DFT results

[rev-vdW-DF2] the reaction HCHO* → CH2* + O* on Ru(0001) precovered with 9.8 CO per nm², 1.02 nm² cell (remark: not checked against measurements): ΔE_rxn (species adsorbed separately) = -0.77 eV
[PBEsol ΔSCF on r²SCAN+rVV10 geometries] α-cristobalite SiO2(101) with 4.9 single silanols per nm², C atom (in C6H20N4Ta; bonded to 3 H and N; one of 6 alike) of the adsorbed product of the step O-Ta(NMe2)4* + NH3 → O-Ta(NH2)(NMe2)3* + HNMe2 (earlier: Ta(NMe2)5 binds at O-H and loses NMe2 as HNMe2), coverage 0.61 per nm² (remark: not checked against measurements; the product may have lower forms): C 1s binding energy shift with respect to C bonded to 3 H and N in gaseous pentakis(dimethylamido)tantalum = 0.73 eV
[LC-ωPBE-D3(BJ)/SMD//B3LYP-D4 with no outer waters] aqueous conversion of [Cu(C3H4N2)2(OH)(H2O)2]⁺ (square pyramidal, doublet, ligand bound by 2 ring N, protonated at ring N ×2) to [Cu(C3H3N2)(C3H4N2)(H2O)3]⁺ (square pyramidal, doublet, ligand bound by 2 ring N, protonated at ring N), balanced by liquid water; ligand, in any protonation state: pyrazole (remark: not checked against measurements): standard Gibbs energy change at 25 °C = 10.5 kJ mol⁻¹
[DD-RSH-CAM] cubic lanthanum(III) oxide (#206), Ta_i (remark: a lower state may be missing; spin-orbit coupling matters here, and is left out; less sure for a partly filled d or f shell; r2SCAN misplaces the host's 4f levels; a charge may not be stable; the host's gap may be too wide; this method missed its lab check): (+/0) charge transition level above the VBM = 5.44 eV, (+/0) charge transition level below the CBM = 0.78 eV, (0/−) charge transition level above the VBM = 5.48 eV, (0/−) charge transition level below the CBM = 0.73 eV
[TASK on r²SCAN geometries] Be-doped GaP (F-43m, 6.25% of Ga sites substituted, 1.5×10²¹ cm⁻³), neutral dopants in a periodic supercell, undoped r2SCAN lattice parameters, without SOC (remark: not checked against measurements): depth of E_F below the valence-band edge for rigid undoped-host bands with the same hole count = 0.356 eV, Fermi-level DOS of the undoped crystal in the rigid-band approximation (RBA) at the same hole density p = 6.9e+21 per eV per cm³
[r²SCAN] Ge DB backed by three Ge atoms near the Ge(001)/HfO2 interface, 0.7 Å into the Ge from interface 2, the lower (001) face of Ge against HfO2, total charge 0, reaction: Ge-H + HF → Ge-F + H2 (remark: one path at one site in one model; an end point may not be fully relaxed; more than one step, with one saddle converged; HSE06 and r2SCAN have different tops; not checked against measurements): E_a,rev = 1.12 eV
[r²SCAN] Mo3Si (Pm-3n), Cr3Si-type structure, in tension along [111], other stresses relaxed: volumetric strain at a tensile strain of 15% = 6.3 %, volumetric strain at a tensile strain of 17.5% = 7.3 %, volumetric strain at a tensile strain of 20% = 8.1 %, volumetric strain at a tensile strain of 22.5% = 8.8 %, volumetric strain at a tensile strain of 25% = 9.3 %
[HSE06 on r²SCAN geometries] Ti-doped Si (Fd-3m, 7.7×10²⁰ cm⁻³, 1.56 at.% substitutional Ti), neutral dopants in a periodic supercell, undoped r2SCAN lattice parameters, without SOC (remark: this method missed its lab check): calculated doping-induced band gap change between the host-like band edges = 0.042 eV
[HSE06] theta-aluminium oxide (#12), (Vac_Al–H_i) defect complex, charge +1, spin 3/2, on the Al site with 4 O at a mean 1.77 Å, about Cs symmetry, nucleus: Al with 4 O at 1.75 to 1.80 Å, 3.38 Å from the atom with the most spin, mean of 2 alike (remark: the isotropic part lacks core polarization): a_iso(²⁷Al) = -4.83 MHz, ²⁷Al dipolar hyperfine coupling b (A_∥ = a_iso + 2b) = 0.27 MHz
[transition-state theory on RPBE-D3(0) on r²SCAN+rVV10 geometries] single F atom, free-standing graphene, 21.8° tilt grain boundary of 5- and 7-rings (remark: not checked against measurements; bonds of the sheet break open; the atom probably desorbs more easily than it passes; rough, by a factor of ten or more; no tunnelling): log₁₀(k/s⁻¹) for through-sheet barrier crossing from the landing site at 25 °C = -76.7, log₁₀(k/s⁻¹) for through-sheet barrier crossing from the landing site at 400 °C = -27.1
[r²SCAN + Landauer transport] P at the Σ17 (410)[001] symmetric tilt grain boundary in fcc Cu, substituting for Cu, 1.26 solute atoms per nm² (remark: this method missed its lab check on pure metals' clean boundaries; may not be converged): Δγ_GB (specific resistance change from the clean GB) = 0.104 fΩ m², ASR (area-specific resistance) = 0.233 fΩ m², mean reflection coefficient for electrons = 21.0 %, areal Landauer conductance = 0.8981 ×10¹⁵ S/m²
[r²SCAN-D4/SMD//B3LYP-D4 with no outer waters] aqueous conversion of [Sn(C2H4NO2)(OH)(H2O)] (distorted seesaw, singlet, ligand bound by 1 amine N and 1 carboxyl O) to [Sn(C2H4NO2)(OH)] (trigonal pyramidal, singlet, ligand bound by 1 amine N and 1 carboxyl O), balanced by liquid water; ligand, in any protonation state: glycinate (remark: not checked against measurements): standard Gibbs energy change at 25 °C = -4.7 kJ mol⁻¹